We ran optB88-vdW//rev-vdW-DF2 on the surface reaction Mo((CH3)3CN)2(ads) → Mo((CH3)3CN)(ads) + (CH3)3CN(ads) on Mo(321) (remark: this method puts whole depositions too far uphill) and found that its reaction energy E_rxn, non-interacting separate adsorbates is -0.03 eV. When Al(acac)* → Al* + acac* on the Ru(10-15) surface (acac: acetylacetonate) is calculated with rev-vdW-DF2 (remark: this method puts whole depositions too far uphill), the reaction energy E_rxn, non-interacting separate adsorbates is 0.40 eV. When the reaction Ru(tmm)(CO)3 → Ru(tmm)(CO)2* + CO (Ru(tmm)(CO)3 = tricarbonyl(trimethylenemethane)ruthenium) at a full inhibitor layer of butylamine (bound by BuNH2 → C4H11N*; 1.7 per nm²), less one molecule per cell, on amorphous Si3N4 with 4.3×10¹⁴ cm⁻² NH2 and 4.3×10¹⁴ cm⁻² NH (slab cell with a surface area of 1.16 nm²) is calculated with r2SCAN+rVV10 (remark: not checked against measurements; its edge-sharing tetrahedra may be unusually reactive; one patch of a glass that a learned potential made; other bonds change too; the slab has a lower form), the ΔEr for forming the adsorbed products from the non-interacting reactants is 0.07 eV and the reaction energy to the fully separated products, referenced to the separated reactants is 0.34 eV. When the reaction Ir(CO)* → Ir* + CO* on Ir(211) is calculated with RPBE//rev-vdW-DF2 (remark: this method puts whole depositions too far uphill), the reaction energy E_rxn, non-interacting separate adsorbates is -0.01 eV.